compound	space group	system	method	remark	result
orthorhombic BeZn3TeS3	Amm2, #38	-	PBEsol0	-	calculated band gap 3.0 eV
orthorhombic TiNb6Ge (titanium niobium germanide)	Amm2, #38	-	SCAN+rVV10	doubtful: it includes the strain energy of another functional's geometry	energy of formation -0.1 eV per atom
trigonal WReS4 (tungsten rhenium sulfide)	P-3m1, #164	-	r2SCAN+D3(BJ)	-	density 7.730 g/cm³; mean distance to the nearest neighbour 2.396 Å; lattice constant a 3.187 Å; lattice constant c 24.33 Å; mean distance from the W site to its 6 nearest neighbours 2.410 Å
tetragonal TiV5C4 (titanium vanadium carbide)	P4/m, #83	-	SCAN	doubtful: it includes the strain energy of another functional's geometry	energy of formation -0.4 eV per atom
cubic Li9NO3	Pm-3m, #221	-	DFT-HSE06	-	density 1.965 g/cm³; mean distance to the nearest neighbour 1.970 Å; lattice constant a 4.720 Å; mean distance from the O site to its 10 nearest neighbours 2.147 Å
C9H7As3	P-1	-	CAM-B3LYP	-	calculated band gap 4.1 eV
tetragonal Mg5AgIn intermetallic	P4/mmm, #123	-	DFT-r2SCAN	-	calculated band gap 0.0 eV
Hf3Zr3PdSb2	P-62m	-	DFT (LDA)	-	calculated band gap 0.0 eV
Na2HgMnCl6	R3	-	rMS-RPBEl	-	net moment 0.5 μB per atom
orthorhombic RhAsS	Pmn21, #31	-	DFT-r2SCAN	-	energy of formation -0.7 eV per atom
chalcopyrite ZnSiAs2	-	uniaxial strain ε = +3.6% along [001]	DFT-r2SCAN	-	hole mass (harmonic mean over directions) 0.189 m_e; energy relative to the unstrained cell 7.253 meV/atom; uniaxial stress, positive in tension 3.179 GPa
Fe3CoPdIr	P3m1	-	DFT-r2SCAN	-	volume 13 Å³ per atom